| compound | system | method | distance between Pb and its nearest neighbor O in the 0 charge state [Å] | Δr(Pb) from the lattice site, q = 0 [Å] | distance between Pb and its nearest neighbor O in the -2 charge state [Å] | Δr(Pb) from the lattice site, q = -2 [Å] |
|---|---|---|---|---|---|---|
| monoclinic ZrO<sub>2</sub> | Pb-on-Zr substitution (PbZr) | HSE06 hybrid DFT | 2.11 | 0.04 | 2.26 | 0.11 |